Within r2SCAN on HSE06 geometries, a Mn–vacancy defect pair (MnGa–VN) in GaN (charge state +2, total spin 3/2, point group approx. Cs) (remark: may be spin-contaminated) is found to have a net spin on all the Ga atoms of -0.34 electrons, a net spin on all the Mn atoms of 3.56 electrons and a net spin on all the N atoms of -0.23 electrons. A Te-on-O substitution (TeO) in monoclinic Ga2O3 (+1 charge state, spin-1/2, at the O site with 3 Ga neighbors at an average distance of 1.91 Å, near-Cs symmetry) was studied in DD-PBE0 on HSE06 geometries (remark: this charge is never the stable one), where its net spin on all the Ga atoms equals 0.07 electrons, its net spin on all the O atoms equals 0.37 electrons and its net spin on all the Te atoms equals 0.56 electrons.